{"compound": "a shorted capacitor of tetragonal (P4mm) BaTiO3 (001) between Pt(001) electrodes", "system": "17 cation planes thick, ending in BaO, fcc Pt strained to fit the film, abrupt single-domain model, with Pb in place of all the outermost cations at its top interface, at the top electrode", "method": "PBEsol on r2SCAN+rVV10 geometries", "remark": "the same calculation in r2SCAN+rVV10 missed its lab check; includes any change in the interface's bonding", "switching-induced shift of the electron injection barrier (P away from minus toward the electrode) [eV]": 0.25}
{"compound": "the reaction W((CH3)3CN)2(N(CH3)2)2* → W((CH3)3CN)(N(CH3)2)2* + (CH3)3CN* on W(110)", "method": "optB88-vdW//rev-vdW-DF2", "remark": "this method puts whole depositions too far uphill", "surface reaction energy ΔE, each adsorbate in its own cell [eV]": -1.56}
{"compound": "wurtzite GaN", "system": "Cd substitutional on Ga, charge -1, atom: Ga with 4 N at 1.89 to 1.96 Å, 3.2 Å from the defect", "method": "PBEsol ΔSCF on r2SCAN geometries", "remark": "such values missed their lab check, which had only other elements", "Ga 2p core-level shift relative to the perfect crystal [eV]": -0.50}
{"compound": "β-Si3N4", "space_group": "P63/m", "system": "Si on N's site next to Si on N's site, charge +1, spin 1/2, on the N site with 3 Si at a mean 1.73 Å and the N site with 3 Si at a mean 1.73 Å, about C3 symmetry, nucleus: Si with 4 Si at 2.20 to 2.43 Å, part of the defect, 2.43 Å from the atom with the most spin", "method": "PBEsol on HSE06 geometries", "remark": "this charge is never the stable one; the isotropic part lacks core polarization", "Fermi-contact hyperfine coupling a for silicon-29 [MHz]": -77.0, "axial component b of the ²⁹Si hyperfine tensor (A∥ = a + 2b) [MHz]": -35.6}
{"compound": "gas-phase dissociation Ti(NHtBu)(OMe)3⁺ → Ti(NHtBu)(OMe)2⁺ + OCH3", "method": "ωB97M-V//ωB97X-D3(BJ)", "remark": "not checked against measurements", "dissociation energy (T = 0 K) [eV]": 2.90}
{"compound": "zinc-blende GaAs", "space_group": "F-43m", "system": "missing Ga atom next to a Sn substitutional on Ga, charge 0, spin 1, about Cs symmetry, nucleus: As with 4 Ga at 2.45 to 2.48 Å, 4.1 Å from the atom with the most spin, mean of 2 alike", "method": "DD-PBE0 on HSE06 geometries", "remark": "probably depends on the cell's size", "CQ(⁷⁵As) [MHz]": 13.2, "atomic spin population (Voronoi partitioning) [electrons]": 0.046}
{"compound": "Ge(110) with adsorbed H covering the rest of the surface", "system": "band of the antisymmetric C-H stretch of CH3 bonded to Si (2 modes per cell) at the reacting site after the step SiH3CH3(g) → SiH2CH3* + H* (at two bonded surface atoms (bare Ge and bare Ge)), supercell cross-section 1.4 nm²", "method": "PBEsol", "remark": "not checked against measurements; the product may have lower forms", "infrared band strength per cell for out-of-plane polarisation [km/mol]": 0.7}
{"compound": "freestanding Hf0.5Zr0.5O2 membrane with (211) faces and 5 cation layers, derived from the antipolar orthorhombic Pbca polymorph", "system": "Miller indices referred to a 10.0 × 5.2 × 5.1 Å cell, alternating Hf and Zr planes, 4 H2O adsorbed per 90 Å² cell on each surface", "method": "r2SCAN+rVV10", "remark": "not checked against measurements; sensitive to the arrangement of H", "magnitude of the vacuum-level offset between the two faces [eV]": 0.44}
{"compound": "single free-standing layer of hexagonal BN", "system": "one impact of a neutral 5 eV Cl atom, 0° (normal) incidence, 0.71 Å from B and 0.73 Å from N, both at zero depth, 0 K, depth below the topmost host atom, negative for positions above it", "method": "r2SCAN molecular dynamics", "remark": "one trajectory, not a mean", "change in potential energy ΔU at t = 165.9 fs [eV]": 2.59, "change in potential energy ΔU at t = 207.8 fs [eV]": 1.99}
{"compound": "α-AlF3(01-12) at its sixfold site", "system": "top Al atom (originally bonded to 6 F) carrying 1 N2H4, 1.92 nm² cell", "method": "r2SCAN+rVV10", "remark": "a state may be metastable", "Bader charge of the Al atom [e]": 2.64, "total Bader charge on the ligands [e]": 0.09, "outward displacement of the Al atom [Å]": -0.28, "shortest Al–surface bond length [Å]": 1.75, "number of remaining Al–surface bonds": 5}
{"compound": "In-Ga-O in the amorphous phase (In:Ga at. ratio 1:5)", "system": "O atom (neighbours Ga at 1.82 Å (which has 4 O), Ga at 1.97 Å (5 O), In at 2.19 Å (5 O)), quenched, defect-free, sample ID 4, 1 eV broadening applied, energy calibrant: measured ZnO peak", "method": "r2SCAN with a full core hole", "remark": "not checked against measurements; a learned potential made the glass", "O K-edge σ_abs at peak 1 of 4 [Mb]": 0.86, "O K-edge absorption cross section at the 2nd of 4 peaks [Mb]": 1.10, "O K-edge absorption cross section at the 3rd of 4 peaks [Mb]": 0.73, "oxygen K-edge X-ray absorption cross section at peak 4 of 4 [Mb]": 0.38}
{"compound": "diamond cubic Si", "system": "substitutional S dopant next to a substitutional Al dopant, ground-state structure at each charge state q", "method": "DD-r2SCAN", "defect relaxation volume for q = 0 [Å³]": 5.2, "(dE_f/dε_∥)_min over orientations, (001) biaxial strain, tension positive, q = 0 [meV/%]": -53, "largest (most positive or least negative) strain derivative of the formation energy among defect orientations, (001) biaxial tension, q = 0 [meV/%]": -17, "strain sensitivity of the defect formation energy under [110] uniaxial tensile stress, signed minimum over orientations (q = 0) [meV/%]": -62, "highest slope of formation energy vs. tensile strain among defect orientations, uniaxial stress along [110], charge 0 [meV/%]": 13}
{"compound": "HfO2", "space_group": "Pca21", "system": "H interstitial defect next to an Y substitutional on Hf, charge +1, spin 1/2, about C1 symmetry, nucleus: Hf with 7 O at 2.03 to 2.31 Å, 4.53 Å from the atom with the most spin", "method": "DD-PBE0 on HSE06 geometries", "remark": "the electron may be partly the host's own", "atomic spin population (Voronoi partitioning) [electrons]": 0.002}
{"compound": "lone W adatom on the Ge-alloyed Mo(110) surface, with Ge in 25% of top-layer sites", "method": "RPBE", "remark": "not checked against measurements; the added element's arrangement is assumed", "hopping diffusion barrier E_hop along the lowest-barrier direction [eV]": 1.001}
{"compound": "In-Zn-O in the amorphous phase (In:Zn at. ratio 5:1)", "system": "O atom (bonded to 3 In; to 4 In without the defect; 3.65 Å from the defect) at interstitial H (charge -1; as a hydroxyl; nearest metals In at 2.7 Å, In at 2.7 Å, In at 2.9 Å, In at 3.3 Å and In at 3.3 Å)", "method": "r2SCAN", "remark": "such values missed their lab check; a learned potential made the glass; metals trap two of the electrons, and in HSE06 such forms are almost never as stable as charge +1; includes a lasting rearrangement of the glass", "nuclear quadrupole coupling constant C_Q of ¹⁷O [MHz]": 6.15, "EFG asymmetry parameter η": 0.46}
{"compound": "Bi3SbTe6", "space_group": "R-3m", "system": "interstitial Na, an ordered alloy", "method": "HSE06", "d_min(Na–Te), q = +1 [Å]": 3.02}
{"compound": "α-cristobalite SiO2(101) surface with 4.9 single silanol groups per nm²", "system": "C atom (in C9H22N3, which has no bond to the surface; bonded to 3 H and C; one of 4 alike) of reacted N,N'-diisopropyl-N'',N''-dimethylguanidine (turned into C9H22N3 (with H from the slab, with no bond to the surface)), adsorption density 0.61 nm⁻²", "method": "PBEsol ΔSCF on r2SCAN+rVV10 geometries", "remark": "not checked against measurements; other products may be lower", "core-level C 1s binding-energy shift (relative to C bonded to 3 H and C in gaseous Hguan, a mean over 4 such atoms) [eV]": 0.58}
{"compound": "outward diffusion of O at the Si/Ti-terminated C54-TiSi2(131) surface", "system": "axes a < b < c, the most weakly bound atom of an adsorbed layer of 5.4 O atoms/nm² (4 per cell), with the others left on the surface, from its most stable site up to 2.15 Å deep to that on the surface", "method": "RPBE on rescaled rev-vdW-DF2 geometries", "remark": "not checked against measurements; metastable, as a structure with another adatom moved lies lower; a lower route may have been missed; the saddle leads to a state with another adatom moved", "overall electronic energy barrier (w/o ZPVE) [eV]": 0.06}
{"compound": "rs-AlN with 25 cation% Ca and 25 cation% Sn", "system": "relaxed lattice parameters and positions (zero stress), one Al24Ca12Sn12N48 SQS, no configurational averaging", "method": "PBEsol", "remark": "not checked against measurements", "lattice constant a [Å]": 4.437}
{"compound": "tetragonal SrTiO3", "space_group": "I4/mcm", "system": "Os on Ti's site, net spin 1 μB at charge +3 and 2 μB at charge +2", "method": "DD-r2SCAN", "remark": "depends on the cell's size; may include a distortion of the host itself; such values missed their lab check", "photon energy of vertical emission on electron capture at charge +3, if radiative [eV]": 1.75, "vertical electron photoionization energy of the defect in charge state +2 [eV]": 3.41, "vertical luminescence energy for valence-band hole capture, initial defect charge +2 [eV]": 0.34, "vertical excitation energy from the VBM to the defect level, initial charge state +3 [eV]": 2.00}
{"compound": "Ru(0001) (clean surface)", "system": "C atom (bonded to 3 H and N; one of 3 alike) of intact adsorbed AlH3(NMe3), adsorption density 0.99 nm⁻²", "method": "RPBE ΔSCF on r2SCAN+rVV10 geometries", "remark": "not checked against measurements; the hole is probably overscreened in this small cell; a charge-transfer final state, so the main line may lie higher", "core-level C 1s binding-energy shift (relative to C bonded to 3 H and N in gaseous AlH3(NMe3), after adding the adsorbate-free surface's work function) [eV]": 0.27}
{"compound": "NiCl2/NiSi(010) (Ni/Si-terminated, axis convention b < a < c)", "method": "detailed balance with unit sticking on RPBE//rev-vdW-DF2", "remark": "the same calculation in rev-vdW-DF2 missed its lab check on binding energies; some starts fell apart, so it may be short-lived", "log10 of the desorption rate constant in s⁻¹ at 200 °C": -10.7, "log10 of the desorption rate constant in s⁻¹ at 300 °C": -5.9, "log10 of the desorption rate constant in s⁻¹ at 400 °C": -2.5}
{"compound": "vacant O site near the boundary between non-crystalline ZrO2 and non-crystalline SiO2", "system": "within a-SiO2, 4.1 Å beyond interface 2, first shell of 2 Si", "method": "HSE06", "remark": "one site in one model; not converged with the cell's size; this method missed its lab check", "effective correlation energy U (negative for negative-U behavior), charge state +1 [eV]": -1.78}
{"compound": "the reaction Rh(EtCp)(chd)* → Rh(cyclo[CH2CHCHCHCHCH])(EtCp)* + H* on Rh(111) precovered with 5.7 NH per nm²", "system": "1.57 nm² cell, chd: 1,3-cyclohexadiene", "method": "harmonic transition-state theory on r2SCAN+rVV10//rev-vdW-DF2", "remark": "the same calculation in rev-vdW-DF2 missed its lab check on clean surfaces' barriers; the slab's lower magnetic state isn't used; may be too fast, as any rise to the separated fragments isn't counted", "log₁₀ of the forward rate constant kf (s⁻¹) at 200 °C": 0.5, "log₁₀ of the forward rate constant kf (s⁻¹) at 300 °C": 2.7, "log₁₀ of the forward rate constant kf (s⁻¹) at 400 °C": 4.3, "log10(sr) at 300 °C, with sr the reactive sticking coefficient without blocking by the layer": -4.8}